First-principles data

r2SCAN meta-GGA run on orthorhombic Cu2InSn in Amm2, no. 38 finished: heat of formation = 0.05 eV/atom